{"formula": "As6Ca5Sn2", "sg": "Pbam, no. 55", "case": "O replacing As (O_As), Wyckoff position 4h (0.07, 0.39, 0.5), at the chemical potential limit most favourable to the defect", "xc": "r2SCAN+rVV10 with HSE06 band edges", "charge-state +1 formation energy (EF at the VB maximum) [eV]": 1.01, "charge-state -1 formation energy (EF at the VB maximum) [eV]": 2.27}
{"formula": "α-Co2O4Si", "case": "(1 0 0) surface plane, Co termination above 2 O, from the bulk band edges", "xc": "r2SCAN+U", "ionization potential (IP) [eV]": 5.5}